Crystal & Case & Theory & Remark & Al-Cl distance in the transition state (breaking bond) [Å] & Net Bader charge on the adsorbate in the transition state [e] & Zero-point correction to the forward barrier [eV] \\
\hline
Al(CH$_3$)$_2$Cl(ads) → Al(CH$_3$)$_2$(ads) + Cl(ads) on Al-terminated Al$_3$Ti(110), CH$_3$CH(CH$_3$)O-precovered at 3.6 nm⁻² & surface cell area 1.4 nm² & rev-vdW-DF2 & the saddle has no imaginary mode on a rigid slab; the layer rearranges into a higher form than its reference, and a lower one may exist & 2.48 & -0.06 & 0.01 \\